r²SCAN run on tetragonal Ni12Ga3Si (nickel gallium silicide) (P4/mmm, #123) finished: calculated band gap = 0.0 eV
HSE06 run on rhombohedral La2CS (R-3m, #166) finished: calculated band gap = 0.3 eV
HSE06 run on trigonal RbDyW2O8 (rubidium dysprosium tungsten oxide) (P-3m1, #164) (remark: 4f levels left out) finished: calculated band gap = 6.2 eV
HSE06 run on tetragonal Rb2BaAcF8 (rubidium barium actinium fluoride) (I-4m2, #119) finished: calculated band gap = 0.1 eV
r²SCAN run on orthorhombic CdPa2O6 (cadmium protactinium oxide) (Immm, #71) finished: calculated band gap = 3.0 eV
HSE06 run on monoclinic SrAg7F12 (strontium silver fluoride) (Cm, #8) finished: calculated band gap = 0.0 eV
HSE06 run on rhombohedral Na4AlCr3O8 (sodium aluminum chromium oxide) (R-3m, #166) finished: calculated band gap = 5.0 eV
HSE06 run on Eu2Co4GeSi3 (P4mm) finished: calculated band gap = 0.0 eV
r²SCAN run on orthorhombic V-Ni-Rh compound VNi5Rh2 (Pbam, #55) finished: calculated band gap = 0.0 eV
HSE06 run on rhombohedral K3Er3NpS8 (potassium erbium neptunium sulfide) (R-3m, #166) (remark: 4f levels left out) finished: calculated band gap = 3.0 eV
r2SCAN+rVV10 run on monoclinic C4H3FN2O2 (P2_1/c, #14) finished: calculated band gap = 3.5 eV
r²SCAN run on cubic Sc-Pt-Au-In compound ScPtAuIn (F-43m, #216) finished: calculated band gap = 0.0 eV
r²SCAN run on Pr2NiGa12 (P4/nbm) (remark: 4f levels left out) finished: calculated band gap = 0.0 eV
GW (G0W0 from r2SCAN) run on Cd2SnSiAs4 (I-4) finished: calculated band gap = 0.9 eV
HSE06 run on C8H8N2Na2O14U (P-1) finished: calculated band gap = 3.6 eV
r²SCAN run on CaPdZn2 (Pnma) finished: calculated band gap = 0.0 eV